DFT results

| compound | space group | system | theory | remark | mean electron effective mass [electron masses] |
|---|---|---|---|---|---|
| rhombohedral NaLiTaNbO₆ | R3, no. 146 | - | DFT-PBE | - | 1.40 |
| rhombohedral NaSbSeTe | R3m, no. 160 | - | SCAN | - | 0.16 |
| rhombohedral BaPbS₂ | R3̄m, no. 166 | - | DFT-PBEsol | - | 0.27 |
| rhombohedral SbAsI₆ | R3, no. 146 | - | PBE+D3(BJ) | doubtful | 0.50 |
| Ge2CO2 | I-4m2 | sheet, 2 layers | SCAN | - | 0.31 |
| monoclinic Sn₃S₂Se₄ | C2/m, no. 12 | - | r2SCAN+D3(BJ) | - | 0.36 |
| rhombohedral MoSeTe | R3m, no. 160 | - | DFT (LDA) | - | 0.49 |
| orthorhombic Sr₃ZrTi₂O₉ | Cmmm, no. 65 | - | DFT (LDA) | - | 0.57 |
| monoclinic Ge₂SSe | P2₁/m, no. 11 | 2D form, 2L | DFT (LDA) | - | 0.23 |
| BiSb3Se4Te2 | Pm | sheet, 2 layers | PBE+D3(BJ) | - | 0.10 |
| monoclinic Mo₂S₃Te | Cm, no. 8 | - | DFT (LDA) | - | 0.70 |
| rhombohedral BiSbI₆ | R3, no. 146 | 2D form, 3L | PBE+D3 | doubtful: the result may have an error that comes from the set-up or the analysis | 0.37 |